DFT results

Nb₃NiSe₆ (P6₃22), Ni-site Ga (Ga_{Ni}), 1/4 substitution by PET-OMat-S (machine-learned potential) (remark: not the ground state) -> energy of substitution -0.5 eV
SnGe7 (C2/m), neutral Ge vacancy (site 2 of 5), 32-atom cell by GFN1-xTB (tight binding) -> density of states within about 0.4 eV of the Fermi energy 0.283 states/eV per atom
ZrPS (P4/nmm) by DFT (r2SCAN) -> average volume per atom 17 Å³ per atom
InCl3, sheet by DFT (LDA) -> IP 8.2 eV